First-principles data

| compound | case | method | result |
|---|---|---|---|
| tin(II) oxide (SnO) | neutral tin vacancy (V_Sn) in a sheet, cell size N_atoms = 36 | DFT-PBEsol | height between the outermost atoms 2.443 Å; mean outward shift of the defect site's first shell of neighbours 0.275 Å; largest shift of a host atom 0.277 Å |
| niobium(IV) selenide (NbSe₂) | substitutional bismuth on the niobium site (Bi_Nb) in a sheet, 25% Bi-doped | DFT-PBE | height between the outermost atoms 3.466 Å; mean distance from the doped site to its 6 nearest neighbours 2.873 Å; change in area per atom 9.042 % |